Simulation summary

Calculations on the band of the antisymmetric Si-H stretch of SiH3 bonded to Ge (one mode per cell) at the reacting site after the step SiH4(g) → SiH3* + H* (at two bonded surface atoms (bare Ge and bare Ge)) on otherwise H-terminated Si(110) (slab model with a cell area of 1.3 nm²) with r2SCAN+rVV10 (remark: the product may have lower forms) yield a band position (harmonic approximation) of 2238 cm⁻¹, an anharmonic frequency (Morse estimate) of 2161 cm⁻¹ and a vibrational wavenumber in the harmonic approximation with hydrogen exchanged for deuterium of 1615 cm⁻¹.
With PBE0-D3(BJ), we obtain for gaseous SbCl2(NEt2) a minimum Sb-Cl distance from the central atom to a ligand of 2.360 angstrom, a maximum Sb-Cl distance between the central atom and its ligands of 2.370 angstrom, a Sb-N internuclear separation (center-ligand) of 1.974 angstrom, an IAO net atomic charge on the central antimony atom of 1.08 e and a central-atom Sb charge from Bader charge analysis of 1.61 e.
With rev-vdW-DF2//r2SCAN+rVV10, we obtain for the etch step *AlF + *N + HF(g) + H2O(g) → *AlF-F + *N-H + H2O(g) (HF splitting its H-F bond over AlF and N, with H2O as the proton's relay) on AlN(10-10) with each surface Al terminated by one F and each surface N by one H (lateral cell size: 0.93 nm²) (remark: not checked against measurements; a better way to the gas may need less) an overall reaction barrier, taken as the greatest climb from any state to a later one on the energy profile including desorption of 2.64 eV.
Calculations on CN* → C* + N* on Mo(110) with harmonic transition-state theory on optB88-vdW//rev-vdW-DF2 (remark: the same calculation in rev-vdW-DF2 missed its lab check on barriers) yield a 200 °C forward rate constant, log10(k/s⁻¹) of -1.6, a 300 °C forward rate constant, log10(k/s⁻¹) of 1.0, a 400 °C forward rate constant, log10(k/s⁻¹) of 2.8 and a log10(k_rev/s⁻¹) at 300 °C, per site at unit coverages of -4.0.
With RPBE//rev-vdW-DF2, we obtain for NH3 adsorbed on the TiSi2 (131) facet terminated by silicon and titanium (C54 structure, a axis shortest, c axis longest) (remark: the same calculation in rev-vdW-DF2 missed its lab check) an energy of adsorption (negative = exothermic) of -1.03 eV.
With B2GP-PLYP-D3(BJ)//ωB97X-D3(BJ), we obtain for O⁻ formation from gaseous NbO2Cl by electron-induced ion-pair dissociation, leaving NbOCl⁺ (remark: not checked against measurements) a reaction threshold energy from thermochemistry at 0 K of 13.33 eV.
Calculations on an O atom (bonded to 2 In and 2 Zn; 2.88 Å from the defect) at an O vacancy holding one H (charge -1; as H on metal; the missing O was bonded to 1 In and 3 Zn; nearest metals Zn at 1.7 Å, In at 2.0 Å, Zn at 2.3 Å, Zn at 3.1 Å and Zn at 3.2 Å) in a-InGaZnO4 (low density, 4.75 g/cc) with HSE06 on r2SCAN geometries (remark: such values missed their lab check; a learned potential made the glass; it may ionize in a larger cell; metals trap two of the electrons, and in HSE06 such forms are almost never as stable as charge +1) yield a ¹⁷O C_Q of 3.22 MHz.
Calculations on the second transition state in the aqueous cleavage of the Si-O bond of Si(OSiH3)F2-OSiH3 (a cluster model of SiO2) by HF2⁻ with NH4⁺ (3 further explicit waters, etchant at 1 mol/L, its parts already together, associative path; at this point: Si-F forms and 3 H transfers) with B3LYP-D4/C-PCM yield a Si–O distance to the leaving group of 1.722 angstrom, an unsigned wavenumber of the imaginary mode of 142 cm⁻¹, a forming Si–F bond distance of 2.377 angstrom and a forming bond–leaving group bond angle of 82 deg.
With scalar-relativistic r2SCAN, we obtain for a two-atom system of uncharged Mg and Ba in free space (sign convention: + for a positive Ba end, state: lowest found) a dipole moment with the atoms 0.5 Å apart of -0.17 D, a dipole moment with the atoms 0.6 Å apart of 4.41 D, a dipole moment with the atoms 0.7 Å apart of 4.20 D, a dipole moment with the atoms 0.8 Å apart of 3.35 D, a dipole moment with the atoms 0.9 Å apart of 4.48 D and a dipole moment with the atoms 1 Å apart of 4.98 D.
Calculations on an O atom (bonded to 3 In and 1 Ga; 2.57 Å from the defect) at an O vacancy holding one H (charge +1; as H on metal; the missing O was bonded to 2 In and 2 Ga; nearest metals In at 2.0 Å, Ga at 2.3 Å, In at 2.3 Å, Ga at 2.4 Å and In at 2.9 Å) in non-crystalline In–Ga–Zn oxide with [In]:[Ga]:[Zn] = 3:2:1 with LAK on r2SCAN geometries (remark: such values missed their lab check; a learned potential made the glass; the sign means little, as η is near 1) yield a ¹⁷O C_Q of 1.62 MHz.
With r2SCAN+rVV10, we obtain for TiN(111), with a full layer of O in the places of the next N, after adsorbing 19.4 Cl per nm² (in-plane supercell area: 0.93 nm2) (remark: a rebuilt layer, which a real surface needn't reach; from a provisional projection) a mean Cl-Ti ICOHP for added Cl bonded to 1 Ti of -5.06 eV and a ⟨ICOBI⟩(Cl–Ti), added Cl, CN_Ti = 1 of 1.09.
Calculations on silicon-doped GaAs (F-43m) with a dopant concentration of 8.1×10²⁰ atoms/cm³ (3.7% of the arsenic replaced) (neutral dopants in a periodic supercell, undoped r2SCAN lattice parameters, without SOC) with HSE06 on r2SCAN geometries (remark: not checked against measurements) yield an energy of the VBM above the Fermi level for the undoped host at the same hole concentration, assuming rigid bands of 0.255 eV and a Fermi-level DOS of the undoped crystal in the rigid-band approximation (RBA) at the same hole density p of 5e+21 per eV per cm³.
Calculations on SiCl3I adsorbed on the Si-terminated (112) surface of tetragonal MoSi2 with detailed balance with unit sticking on optB88-vdW//rev-vdW-DF2 (remark: the same calculation in rev-vdW-DF2 missed its lab check on binding energies) yield a lg(k_des/s⁻¹) at T = 200 °C of 10.6, a lg(k_des/s⁻¹) at T = 300 °C of 11.6 and a lg(k_des/s⁻¹) at T = 400 °C of 12.2.
Calculations on a C atom (in C2H6Al; bonded to 3 H and Al; one of 2 alike) of the adsorbed product of the step O-H* + AlMe3 → O-AlMe2* + CH4 on amorphous Ta2O5 with 4.7 OH per nm² (coverage 0.79 per nm²) with PBEsol ΔSCF on r2SCAN+rVV10 geometries (remark: its lab check passed, but had no case like this; one small patch, and a learned potential made the glass; the surface is metastable, as it has a lower form; the product may have lower forms) yield a C 1s core-electron binding energy (CEBE) from the adsorbate-free substrate's vacuum level on a scale anchored to one measured line of 287.49 eV.
Calculations on the reaction Mg* + THF(g) → Mg(THF)* at a top Mg atom (originally bonded to 5 Cl) on (10-14) MgCl2 surface (in-plane supercell area: 1.56 nm2) with RPBE//r2SCAN+rVV10 (remark: not checked against measurements) yield a ΔE of ligand uptake of -0.48 eV.
Calculations on acac ligand fragmentation (acac* → CH3C(O)CHC(CH2)O* + H*) on Ru(10-15) (acac: acetylacetonate) with r2SCAN+rVV10//rev-vdW-DF2 (remark: not checked against measurements) yield a reaction energy relative to isolated adsorbed species, without coadsorbate interactions of -0.43 eV.